First-principles data

Calculations on a 6-atom Mo cluster on bare C54-TiSi2(001) with r2SCAN+rVV10 (remark: the thin slab distorts; the surface is metastable, as it has a lower form; this method missed its lab check; reactions weren't searched for, so a lower one may exist) yield a ΔE (surface-bond-breaking vs lowest-energy intact configuration) of -2.56 eV.
With r2SCAN+rVV10//rev-vdW-DF2, we obtain for the reaction Mo(CH2CHCH2)Cp(CO)2* → Mo(CH2CHCH)Cp(CO)2* + H* on Mo(110) precovered with 4.6 H per nm² (supercell area of 1.75 nm²) (remark: the same calculation in rev-vdW-DF2 missed its lab check on clean surfaces' barriers; a bond is so stretched that an adsorbate may be little more than its pieces; an adsorbed state may be short-lived) a reaction barrier measured from the adsorbed reactant of 0.59 eV.
With r2SCAN on r2SCAN+rVV10 geometries, we obtain for a C atom (bonded to 2 F and C, and to O of the surface; one of 2 alike) of intact adsorbed hexafluorobutadiene on clean amorphous InGaZnO4 (adsorption density 0.86 nm⁻²) (remark: one small patch, and a learned potential made the glass; a bond of the surface opens) a ground-state Bader charge of C of 1.80 e, a C Bader charge (core-hole state, incl. hole charge) of 0.72 e, an increase in the adsorbate's Bader electron population with the core hole (an overestimate of the charge transfer) of 0.91 and a max–min spread in initial-state C 1s chemical shifts among like atoms of 0.32 eV.
With ωB97M-V//r2SCAN+rVV10 with a CCSD(T) cluster correction, we obtain for the reaction OH* + MeSO3H → O3SMe* + H2O (surface group's replacement) on a-SiO2 with 4.1 OH/nm² (1.45 nm² supercell) (remark: not checked against measurements; one patch of a glass that a learned potential made) an energy barrier measured from the adsorbed state of 0.99 eV, a TS energy vs. separated reactants of -0.14 eV and a reverse activation energy from the adsorbed products of 0.79 eV.